When a lone H ad-atom on Cu(111) is calculated with transition-state theory on RPBE with r²SCAN+rVV10's prefactor (remark: the same calculation in r2SCAN+rVV10 missed its lab check on barriers), the hopping rate per path in the easiest direction at 25 °C is 1.2e+11 s⁻¹ and the hopping rate per path in the easiest direction at 100 °C is 3.2e+11 s⁻¹.

When a lone Cu ad-atom on Ru(0001) is calculated with transition-state theory on PBEsol with r²SCAN+rVV10's prefactor (remark: the same calculation in r2SCAN+rVV10 missed its lab check on barriers; only a scale, as the barrier is under 3 kT), the hopping rate per path in the easiest direction at 250 °C is 1.2e+11 s⁻¹ and the hopping rate per path in the easiest direction at 400 °C is 2.2e+11 s⁻¹.

We ran transition-state theory on PBEsol with r²SCAN+rVV10's prefactor on a single W adatom on W(110) with Pt in a quarter of its top layer (remark: not checked against measurements; the added element's arrangement is assumed) and found that its hopping rate per path in the easiest direction at 25 °C is 8.9e-13 s⁻¹, its hopping rate per path in the easiest direction at 100 °C is 7.2e-08 s⁻¹, its hopping rate per path in the easiest direction at 250 °C is 0.028 s⁻¹ and its hopping rate per path in the easiest direction at 400 °C is 36 s⁻¹.

When a single Co adatom on one layer of pseudomorphic W on Mo(110) is calculated with transition-state theory on RPBE with r²SCAN+rVV10's prefactor (remark: not checked against measurements; functionals disagree on its spin; the added element's arrangement is assumed), the hopping rate per path in the easiest direction at 25 °C is 1300 s⁻¹, the hopping rate per path in the easiest direction at 100 °C is 96000 s⁻¹, the hopping rate per path in the easiest direction at 250 °C is 1.3e+07 s⁻¹ and the hopping rate per path in the easiest direction at 400 °C is 2.1e+08 s⁻¹.